Computed values

DFT (PBE) predicts that Gd2SSe2 in P-6m2, No. 187 has a ρ of 5.394 g/cm^3, an average nearest-neighbor distance of 2.804 Å, a length of lattice vector a of 4.435 Å, a cell parameter along the c axis of 9.120 Å and a mean first-shell distance ⟨R⟩ for the Gd site of 2.875 Å. DFT (PBEsol) gives Ca2TiTaO6 in I4/m, No. 87 a ρ of 5.742 g/cm^3, an average nearest-neighbor distance of 2.068 Å, a length of lattice vector a of 5.444 Å, a cell parameter along the c axis of 7.903 Å and a mean Ti-site bond distance (CN = 6) of 1.972 Å. DFT (PBEsol) predicts that Na2AuAlCl6 in P4/mmm, No. 123 has a ρ of 3.176 g/cm^3, an average nearest-neighbor distance of 2.528 Å, a length of lattice vector a of 4.943 Å, a cell parameter along the c axis of 10.33 Å and a mean Au-site bond distance (CN = 6) of 2.629 Å. r2SCAN meta-GGA gives SnGeTe2 in Cm a ρ of 6.072 g/cm^3, an average nearest-neighbor distance of 2.908 Å, a length of lattice vector a of 23.73 Å, a unit cell dimension b of 4.330 Å, a cell parameter along the c axis of 7.516 Å and a conventional unit-cell parameter β of 108.4 °. DFT (PBE) predicts that PdCo in P3m1 has a ρ of 10.30 g/cm^3, an average nearest-neighbor distance of 2.535 Å, a length of lattice vector a of 2.683 Å, a cell parameter along the c axis of 8.552 Å and a mean Pd-site bond distance (CN = 12) of 2.717 Å. DFT (PBE) gives La2CdGe in Amm2, No. 38 a ρ of 6.494 g/cm^3, an average nearest-neighbor distance of 3.035 Å, a length of lattice vector a of 4.427 Å, a unit cell dimension b of 4.551 Å, a cell parameter along the c axis of 11.75 Å and a mean Ge-site bond distance (CN = 9) of 3.211 Å. DFT (PBEsol) predicts that AuInSe2 in P3m1, No. 156 has a ρ of 7.071 g/cm^3, an average nearest-neighbor distance of 2.579 Å, a length of lattice vector a of 4.304 Å, a cell parameter along the c axis of 6.876 Å and a mean In-site bond distance (CN = 4) of 2.678 Å. r2SCAN meta-GGA predicts that LiCaGa in P-6m2, No. 187 has a ρ of 2.777 g/cm^3, an average nearest-neighbor distance of 2.927 Å, a length of lattice vector a of 4.811 Å, a cell parameter along the c axis of 10.45 Å and a mean Ga-site bond distance (CN = 3) of 2.783 Å. In experiments on InTe (I4/mcm), the density is 6.29 g/cm³ (298 K). PBE+D3(BJ) gives indium monotelluride in C2/m, No. 12 a ρ of 6.595 g/cm^3, an average nearest-neighbor distance of 2.880 Å, a length of lattice vector a of 12.39 Å, a unit cell dimension b of 4.454 Å, a cell parameter along the c axis of 4.712 Å and a conventional unit-cell parameter β of 110.2 °. rev-vdW-DF2 gives Al3B3N5Sb in Amm2, No. 38 a ρ of 3.354 g/cm^3, an average nearest-neighbor distance of 1.640 Å, a length of lattice vector a of 6.410 Å, a unit cell dimension b of 2.755 Å, a cell parameter along the c axis of 17.11 Å and a mean first-shell distance ⟨R⟩ for the Sb site of 2.098 Å. PBE+D3(BJ) predicts that PbIn4Te7 in P-3m1 has a ρ of 7.034 g/cm^3, an average nearest-neighbor distance of 2.990 Å, a length of lattice vector a of 4.316 Å, a cell parameter along the c axis of 22.82 Å and a mean In-site bond distance (CN = 6) of 3.024 Å. r²SCAN+D3(BJ) predicts that ScSbTe3 in P3m1, No. 156 has a ρ of 5.154 g/cm^3, an average nearest-neighbor distance of 2.840 Å, a length of lattice vector a of 4.339 Å, a cell parameter along the c axis of 10.86 Å and a mean Sb-site bond distance (CN = 6) of 3.063 Å. rev-vdW-DF2 gives CuSnAl2S5 in P3m1 a ρ of 3.965 g/cm^3, an average nearest-neighbor distance of 2.450 Å, a length of lattice vector a of 3.579 Å, a cell parameter along the c axis of 14.98 Å and a mean Sn-site bond distance (CN = 6) of 2.764 Å. DFT-LDA gives LuOCl in P4/nmm a ρ of 8.301 g/cm^3, an average nearest-neighbor distance of 2.419 Å, a length of lattice vector a of 3.764 Å, a cell parameter along the c axis of 6.394 Å and a mean Lu-site bond distance (CN = 4) of 2.176 Å. DFT (PBE) predicts that ordered In0.5Ga0.5Se in P4/mmm, No. 123 has a ρ of 5.976 g/cm^3, an average nearest-neighbor distance of 2.876 Å, a length of lattice vector a of 4.067 Å, a cell parameter along the c axis of 5.755 Å and a mean Se-site bond distance (CN = 6) of 2.876 Å. When NaSb (P21/c) is measured, the density is 4.03 g/cm³ (X-ray). DFT (PBEsol) predicts that NaSb in P63/mmc (started as wurtzite) has a ρ of 3.374 g/cm^3, an average nearest-neighbor distance of 2.962 Å, a length of lattice vector a of 5.270 Å, a cell parameter along the c axis of 5.925 Å and a closest interatomic contact involving sodium of 2.962 Å. DFT (PBE) gives ZrSi5N8 in I-4, No. 82 a ρ of 3.800 g/cm^3, an average nearest-neighbor distance of 1.768 Å, a length of lattice vector a of 6.716 Å, a cell parameter along the c axis of 6.659 Å and a mean Zr-site bond distance (CN = 4) of 2.010 Å. DFT (PBEsol) predicts that Pt2Co2SiPd3 in Pm, No. 6 has a ρ of 13.18 g/cm^3, an average nearest-neighbor distance of 2.555 Å, a length of lattice vector a of 4.592 Å, a unit cell dimension b of 4.321 Å, a cell parameter along the c axis of 5.431 Å and a conventional unit-cell parameter β of 90.94 °. DFT (PBE) predicts that YTiAl2O6 in I-42m, No. 121 has a ρ of 4.833 g/cm^3, an average nearest-neighbor distance of 1.952 Å, a length of lattice vector a of 5.168 Å, a cell parameter along the c axis of 7.378 Å and a mean Ti-site bond distance (CN = 4) of 2.132 Å. DFT-LDA predicts that Mg4Bi2Se in P4/mmm, No. 123 has a ρ of 5.223 g/cm^3, an average nearest-neighbor distance of 2.845 Å, a length of lattice vector a of 5.768 Å, a cell parameter along the c axis of 5.678 Å and a mean Bi-site bond distance (CN = 6) of 2.869 Å. DFT (PBEsol) predicts that ordered Ba0.5Ca0.5TiO3 in Cmcm, No. 63 has a ρ of 5.130 g/cm^3, an average nearest-neighbor distance of 2.091 Å, a length of lattice vector a of 7.838 Å, a unit cell dimension b of 7.823 Å, a cell parameter along the c axis of 7.795 Å and a mean Ba-site bond distance (CN = 10) of 2.751 Å. DFT (PBEsol) predicts that ZrMoN2 in P-6m2 has a ρ of 7.111 g/cm^3, an average nearest-neighbor distance of 2.092 Å, a length of lattice vector a of 3.624 Å, a cell parameter along the c axis of 4.418 Å and a mean Mo-site bond distance (CN = 5) of 2.139 Å. DFT (PBE) predicts that MgCoO2 in P3m1, No. 156 (remark: not the ground state) has a ρ of 3.982 g/cm^3, an average nearest-neighbor distance of 1.977 Å, a length of lattice vector a of 3.273 Å, a cell parameter along the c axis of 10.36 Å and a mean Co-site bond distance (CN = 4) of 1.987 Å. Experimentally, Ge (cubic, Fd-3m) has a density of 5.323 g/cm³ (298 K). DFT (PBE) predicts that simple cubic germanium has a ρ of 6.063 g/cm^3, an average nearest-neighbor distance of 2.710 Å, a length of lattice vector a of 2.710 Å and a mean Ge-site bond distance (CN = 6) of 2.710 Å. Measurements on BP (cubic, F-43m) find a density of 2.97 g/cm³ (theoretical density). DFT (PBEsol) predicts that boron phosphide in P63/mmc, No. 194 has a ρ of 3.432 g/cm^3, an average nearest-neighbor distance of 2.163 Å, a length of lattice vector a of 3.034 Å, a cell parameter along the c axis of 5.072 Å and a closest interatomic contact involving boron of 2.163 Å. DFT (PBEsol) predicts that InAl2N3 in Cmc21, No. 36 has a ρ of 4.910 g/cm^3, an average nearest-neighbor distance of 1.937 Å, a length of lattice vector a of 9.760 Å, a unit cell dimension b of 5.611 Å, a cell parameter along the c axis of 5.207 Å and a mean Al-site bond distance (CN = 4) of 1.896 Å. Experimentally, CuSe (klockmannite (α), P63/mmc) has a density of 5.99 g/cm³. PBE+D3(BJ) predicts that copper(II) selenide in P63/mmc, No. 194 (started as NiAs type) has a ρ of 7.172 g/cm^3, an average nearest-neighbor distance of 2.563 Å, a length of lattice vector a of 3.819 Å, a cell parameter along the c axis of 5.224 Å and a closest interatomic contact involving copper of 2.563 Å. DFT (PBE) predicts that NiCuSn2 in P-6m2, No. 187 has a ρ of 8.160 g/cm^3, an average nearest-neighbor distance of 2.599 Å, a length of lattice vector a of 4.047 Å, a cell parameter along the c axis of 10.32 Å and a mean Ni-site bond distance (CN = 8) of 2.618 Å. As measured, unstrained LuGaO3 (phase not stated) has a density of 8.8 g/cm³. DFT (PBEsol) predicts that LuGaO3 in P3m1, No. 156 (-3.6% biaxial strain in the (0001) plane) has a ρ of 8.195 g/cm^3, a minimum distance from Ga to its nearest neighbors of 1.829 Å, a longest Ga–neighbour distance in the first coordination sphere of 1.891 Å and a strain perpendicular to the (0001) plane of 6.941 %. In the lab, unstrained Rb (cubic, Im-3m) shows a density of 1.53 g/cm³. DFT (PBEsol) predicts that body-centered cubic rubidium (+1% uniaxial strain along [001]) has a ρ of 1.668 g/cm^3, an average nearest-neighbor distance of 4.799 Å, a minimum distance from Rb to its nearest neighbors of 4.799 Å, a longest Rb–neighbour distance in the first coordination sphere of 4.799 Å and a mean transverse strain ε_trans of -0.589 %. r2SCAN meta-GGA gives CuZn3O4 in Cm a ρ of 5.708 g/cm^3, an average nearest-neighbor distance of 1.951 Å, a length of lattice vector a of 11.88 Å, a unit cell dimension b of 3.203 Å, a cell parameter along the c axis of 5.609 Å and a conventional unit-cell parameter β of 118.0 °. rev-vdW-DF2 gives GeSb2Se4 in R3m a ρ of 5.755 g/cm^3, an average nearest-neighbor distance of 2.792 Å, a length of lattice vector a of 4.023 Å, a cell parameter along the c axis of 39.02 Å and a mean first-shell distance ⟨R⟩ for the Se site of 2.909 Å.